* bare amorphous InGaZnO4, surface Ga atom (bonded to 3 O, and to F of the adsorbate; 1.6 Å below the adsorbate-free surface's top heavy atom) beside reacted F2 (split into F (on Ga and Zn) and F (on Zn)), coverage 0.86 per nm²: r2SCAN ΔSCF on r2SCAN+rVV10 geometries (remark: its lab check passed, but had no case like this; one small patch, and a learned potential made the glass; other products may be lower) Ga 2p3/2 binding energy shift relative to the substrate peak 0.02 eV, Ga 2p3/2 CLS in the initial-state approximation, relative to the substrate peak -0.49 eV, Ga 2p3/2 final-state shift vs. the substrate line 0.51 eV